According to r2SCAN, a Ga atom (bonded to 4 O; 3.90 Å from the defect) at an O vacancy holding one H (charge -1; as H on metal; the missing O was bonded to 1 In and 2 Zn; nearest metals In at 1.7 Å, Zn at 1.8 Å, Zn at 1.9 Å, Zn at 2.5 Å and Zn at 3.2 Å) in underdense amorphous InGaZnO4 of density 5.24 g/cm³ (remark: not checked against measurements; a learned potential made the glass; metals trap two of the electrons, and in HSE06 such forms are almost never as stable as charge +1; without the cell's charged background, about 0.2 eV higher per unit of positive charge; with the core hole its sign may differ) has a Ga 1s binding energy shift in the initial-state approximation, relative to the Ga mean in the pristine film of -0.08 eV and an initial-state Ga 1s core-level binding energy shift relative to the same atom in the defect-free structure of -0.03 eV.